Simulation summary

Al(acac)Cl2 adsorbed on Al-terminated NiAl(100), acac: acetylacetonate by optB88-vdW//rev-vdW-DF2 (remark: the same calculation in rev-vdW-DF2 missed its lab check; an adsorbate has partly split) => adsorption energy (negative if bound) -3.69 eV, formation energy (against Al(s), CH4(g), H2O(g), HCl(g) and H2(g)) -3.02 eV
Ge dangling bond back-bonded to two Ge and one O near the HfO2/Ge(001) interface, 0.4 Å into the Ge from interface 2, the lower (001) face of Ge against HfO2, total charge 0, reaction: among the atoms of Ge-H + HF, a step that breaks Ge-H, O-Hf, Hf-O, O-H and Hf-F and forms Ge-F, Hf-O and H-H by HISS (remark: one path at one site in one model; an end point may not be fully relaxed; may include a change elsewhere in the stack; not checked against measurements) => energy of the final state relative to the neutral passivated site alone and HF in the gas 0.19 eV
GaN, phosphorus–phosphorus defect pair (P_N–P_N), charge +1, spin 1/2, about Cs symmetry, nucleus: Ga with 4 N at 1.94 to 1.96 Å, 3.3 Å from the atom with the most spin, mean of 2 alike by PBEsol on HSE06 geometries (remark: this charge is never the stable one) => quadrupole coupling eQVzz/h of ⁶⁹Ga 4.97 MHz, net spin on the atom (in its Voronoi cell) 0.001 electrons
elementary step N2O* ⟶ N2* + O* on a Ru(0001) surface precovered with 1,5-cyclooctadiene at 1.3 nm⁻², 1.59 nm² cell, cod: 1,5-cyclooctadiene by rev-vdW-DF2 (remark: not checked against measurements) => reaction energy (each species adsorbed separately) -2.63 eV